First-principles data

compound; space group; method; remark; result
body-centered cubic lead; -; r2SCAN+D3(BJ); doubtful: the cell is unstable against strain in DFT; "elastic tensor component C11 32.25 GPa; elastic tensor component C12 55.35 GPa; elastic tensor component C44 19.55 GPa"
TaWAl6; P-6m2; DFT-PBEsol; -; calculated E_gap 0.00 eV